First-principles data

Formula & Space group & Method & Average DOS within approximately ±0.2 eV of the Fermi level [states/eV per atom] \\
\hline
PdIn4 & P4/nbm & GGA-PBEsol & 0.388 \\